Computed values

HSE06 gives H at an interstitial site in amorphous In-Sn oxide (In:Sn = 9:1 at. ratio) (EF = E_CBM, μ = ½E(H2)) (remark: a learned potential made the glass; the activation energy is too high, to judge by measurements on In-Ga-Zn oxides) a standard deviation across samples of the minimum formation energy plus long-range diffusion barrier, charge +1 of 0.12 eV.
HSE06 predicts that hydrogen interstitial defect in amorphous In-Ga-Sn oxide of metal composition In:Ga:Sn = 4:1:1 (EF = E_CBM, μ = ½E(H2)) (remark: a learned potential made the glass; the activation energy is too high, to judge by measurements on In-Ga-Zn oxides) has a standard deviation across samples of the minimum formation energy plus long-range diffusion barrier, charge +1 of 0.07 eV.